First-principles data

zirconium zinc gallium carbide (Zr4ZnGaC2) (P-6m2) by GGA-PBEsol → D(E) averaged from about 0.2 eV below to about 0.2 eV above E_F 0.628 states/eV per atom, G_H 36.51 GPa, Young's modulus (Voigt–Reuss–Hill average) 99.82 GPa, elastic tensor component C11 247.9 GPa, elastic tensor component C12 93.59 GPa, elastic tensor component C13 64.40 GPa
Cs2OsCl5Br (I4mm), (100) surface, 14.6 Å film by GGA-PBEsol → D(E) averaged from about 0.2 eV below to about 0.2 eV above E_F 0.732 states/eV per atom, near-E_F spin polarization -99.98 %, maximum site-projected spin moment 1.258 μB